DFT results

Formula	Space group	System	Method	Result
YZr4TiGe4 (yttrium zirconium titanium germanide)	P4/m	-	DFT (r2SCAN)	elastic stiffness c33 183.0 GPa; elastic stiffness c44 86.20 GPa; Poisson's ratio from the Hill-averaged bulk and shear moduli 0.242; longitudinal acoustic velocity (polycrystalline average) 5.670 km s⁻¹; polycrystalline shear wave velocity 3.309 km s⁻¹; ΘD (elastic) 404.9 K
Y2CuO4	I4/mmm	on the lattice of Ce2CuO4	DFT-PBEsol	elastic stiffness c33 211.8 GPa; elastic stiffness c44 14.96 GPa; Poisson's ratio from the Hill-averaged bulk and shear moduli 0.322
Ti4VN4	I4/m	-	DFT-PBEsol	elastic stiffness c33 541.6 GPa; elastic stiffness c44 141.2 GPa; Poisson's ratio from the Hill-averaged bulk and shear moduli 0.236; longitudinal acoustic velocity (polycrystalline average) 9.279 km s⁻¹; polycrystalline shear wave velocity 5.457 km s⁻¹; ΘD (elastic) 836.4 K
BaRh3Cu2	P6/mmm	-	DFT (r2SCAN)	elastic stiffness c33 211.0 GPa; elastic stiffness c44 62.21 GPa; Poisson's ratio from the Hill-averaged bulk and shear moduli 0.324; longitudinal acoustic velocity (polycrystalline average) 4.662 km s⁻¹; polycrystalline shear wave velocity 2.380 km s⁻¹; ΘD (elastic) 307.2 K